{"compound": "α-cristobalite SiO2(101) with 4.9 single silanols per nm²", "system": "etch step (*O)3HfF + HF(g) + H2O(g) → (*O)2HfF2···*OH + H2O(g) (HF adding across the Hf-O back bond, with H2O as the proton's relay; Hf in place of the reacting Si atom), 1.63 nm² cell", "method": "HSE06-D3(BJ)//r²SCAN+rVV10", "remark": "not checked against measurements; a better way to the gas may need less", "desorption energy E_des of the volatile product [eV]": 0.82}
{"compound": "Cl-terminated Si(001)-(2×1) under −1.5% biaxial strain", "system": "reaction SiH4(g) + Cl* → H* + SiH3Cl(g) (exchange with a surface group; the two bonds swap partners) at a surface Si atom, 2.29 nm² simulation cell", "method": "ωB97M-V//r²SCAN+rVV10 with a CCSD(T) cluster correction", "remark": "not checked against measurements; includes a rearrangement after desorption", "energy of desorption of the gaseous product [eV]": -0.06}
{"compound": "(0001) surface of β-Si3N4 terminated by OH (6.0 nm⁻²) and NH (6.0 nm⁻²)", "system": "etch step (*N)2SiF2 + HF(g) + NH3(g) → (*N)SiF3 + *NH + NH3(g) (HF breaking the Si-N back bond, with NH3 as the proton's relay; once the site has reacted with 1 HF; the site also has a dative bond to *NH2), lateral cell size: 1.50 nm²", "method": "r²SCAN+rVV10", "remark": "not checked against measurements; a better way to the gas may need less; the surface is metastable, as it has a lower form", "desorption energy E_des of the volatile product [eV]": 0.63}